DFT results

According to r²SCAN, manganese iron phosphide (MnFeP2) (Pmc2_1, No. 26) has a magnetic moment per atom of 0.0 μ_B/atom.

According to HSE06 with spin-orbit coupling, cadmium tin arsenide (CdSn2As2) (R-3m, No. 166) has an E_g(HSE06) − E_g(HSE06+SOC) of 0.00 eV.

At the r²SCAN level, KCuHfS3 (Cmcm) shows a mass density of 4.90 g/cm3, an E_hull (compound itself excluded from the hull) of -74 meV per atom and a cohesive energy of the solid of 4.81 eV/atom.

At the r²SCAN level, MnP-type PdSi shows a computed bandgap energy of 0.0 eV. As measured, it has a band gap of 0 eV (B31, a metal, no gap).

According to r²SCAN, tin iridium oxide (SnIrO4) (Cmmm, No. 65) has an incompressibility of 237 GPa.

At the AFQMC on cohesion (with the RPA's size correction) level, cesium mercury tin selenide (Cs2HgSnSe4) (I-42m, No. 121) shows an atomisation energy per atom calculated with AFQMC of 2.865 eV/atom and a correlation fraction of the cohesive energy (E_coh^corr/E_coh) of 46 %.

At the r²SCAN+rVV10 level, lead tin sulfide (PbSnS2) (Pmc2_1, No. 26) shows a modulus of rigidity (G) of 22 GPa and an E of 54 GPa.

At the r²SCAN+U level, Sr2ZnTeO6 (I4/m) shows an average volume per atom of 13 Å³ per atom.